{"formula": "C6H2F4", "sg": "P21/c", "case": "at 6 GPa", "xc": "HSE06+D3(BJ)", "lowest optical phonon frequency at Γ (imaginary shown as negative) [cm^-1]": 59.59}
{"formula": "orthorhombic Zn2PbO3", "sg": "No. 71", "xc": "HSE", "calculated electronic band gap [eV]": 2.75}
{"formula": "monoclinic Hf3SSe3Te2", "sg": "No. 8", "case": "(100) in-plane biaxial strain of -1.6%", "xc": "rev-vdW-DF2", "average volume per atom [Å³/atom]": 25.8}
{"formula": "orthorhombic Au2TlKI4", "sg": "No. 23", "case": "(010) plane strained biaxially by -3.6%, remaining dimensions unchanged", "xc": "HSE", "calculated E_g (direct) [eV]": 3.454, "direction-averaged hole mass m_h (harmonic mean) [m_e]": 1.442, "strain energy per atom [meV per atom]": 6.242, "⟨σ_∥⟩ (tension positive) [GPa]": -0.764}
{"formula": "orthorhombic PtRuTa2", "sg": "No. 65", "xc": "BLYP", "electronic DOS in a window of about ±0.4 eV centered on the Fermi energy [states/eV per atom]": 0.609}
{"formula": "tetragonal HgZn2MgSe4", "sg": "No. 82", "xc": "r²SCAN", "conduction-band effective mass [m_e]": 0.12}
{"formula": "hexagonal AgZr3Hf3Sb2", "sg": "No. 189", "xc": "PET-OMat-S (machine-learned potential)", "E_form [eV atom⁻¹]": -0.38}
{"formula": "tetragonal Co2PdRu2Mn", "sg": "No. 99", "xc": "rVV10", "remark": "not the ground state", "orbital magnetic moment of the most magnetic element [μ_B]": 0.024, "Voigt-Reuss-Hill Poisson ratio ν_VRH": 0.276, "longitudinal wave velocity of the polycrystalline aggregate [km s⁻¹]": 5.404, "shear sound speed (polycrystalline) [km s⁻¹]": 3.004, "Debye temperature from elastic constants [K]": 422.1}